First-principles data

Calculations on Co2Pt3Ni3 (Cm) with HSE06 hybrid DFT yield a DOS near E$_{F}$ (about ±0.2 eV) of 0.309 states/eV per atom, a spin polarization ratio near the Fermi energy of -8.44 % and a largest local magnetic moment (spin contribution) of 2.267 μ_B. Calculations on tetragonal NbMo$_{8}$ (I4/mmm, tetragonal) (+0.5% biaxial strain parallel to (001)) with r2SCAN meta-GGA yield a DOS near E$_{F}$ (about ±0.2 eV) of 0.529 states/eV per atom, a strain-induced change in total energy of 1.325 meV atom⁻¹ and a mean in-plane stress σ$_{∥}$ (positive = tensile) of 2.577 GPa.